DFT results

| compound | symmetry | system | theory | remark | ⁷³Ge isotropic HF parameter a [MHz] | ⁷³Ge dipolar hyperfine constant T (A∥ = a_iso + 2T) [MHz] |
|---|---|---|---|---|---|---|
| diamond-cubic germanium | Fd-3m | Vac(Ge)-As(Ge) complex, at the measured lattice, charge -2, spin 1/2, about Cs symmetry, nucleus: Ge with 3 Ge at 2.48 to 2.53 Å, with the most spin, mean of 2 alike | DFT-HSE06 | probably depends on the cell's size; sensitive to the k-mesh; the isotropic part lacks core polarization | -177 | -6.68 |
| zinc blende SiGe | - | Mn(Si) center, an ordered alloy, charge -2, spin 5/2, about Td symmetry, nucleus: Ge with 3 Si at 2.37 Å and 1 Mn at 2.46 Å, 2.46 Å from the atom with the most spin, mean of 4 alike | DD-PBE0 on HSE06 geometries | the isotropic part lacks core polarization | 4.45 | -0.06 |
| rutile GeO2 | P42/mnm | Au on Ge's site, charge 0, spin 1/2, about C2h symmetry, nucleus: Ge with 6 O at 1.86 to 1.91 Å, 3.47 Å from the atom with the most spin, mean of 4 alike | DD-PBE0 on HSE06 geometries | the isotropic part lacks core polarization | -1.43 | -0.14 |
| sapphire (aluminum oxide) | - | La(Al)-Ge(Al) complex, charge +2, spin 1/2, about C1 symmetry, nucleus: Ge with 6 O at 1.87 to 1.94 Å, part of the defect, 5.34 Å from the atom with the most spin | PBEsol on HSE06 geometries | the isotropic part lacks core polarization | 0.45 | -0.02 |
| hexagonal lanthana | P-3m1 | Si(La)-Ge(La) complex, charge -1, spin 1/2, about C1 symmetry, nucleus: Ge with 2 O at 1.91 to 1.95 Å, part of the defect and with the most spin | DFT-HSE06 | this charge is never the stable one; the isotropic part lacks core polarization | 34.3 | -26.7 |
| m-zirconium dioxide | - | Y(Zr)-Ge(Zr) complex, charge 0, spin 1/2, about C1 symmetry, nucleus: Ge with 6 O at 1.86 to 2.02 Å, part of the defect, 2.87 Å from the atom with the most spin | DFT-HSE06 | a lower, rearranged state exists; the isotropic part lacks core polarization | 5.20 | 0.20 |
| hafnon (hafnium orthosilicate) | - | Ge(Hf) center, charge +1, spin 1/2, about C1 symmetry, nucleus: Ge with 6 O at 1.89 to 2.01 Å, part of the defect, 2.91 Å from the atom with the most spin | DD-PBE0 on HSE06 geometries | the isotropic part lacks core polarization | -0.56 | 0.04 |
| wurtzite aluminum nitride | - | Ge(Al)-C(N) complex, charge -1, spin 1/2, about Cs symmetry, nucleus: Ge with 1 C at 1.91 Å and 3 N at 2.02 to 2.05 Å, part of the defect and with the most spin | DFT-HSE06 | this charge is never the stable one; the isotropic part lacks core polarization | -505 | -10.3 |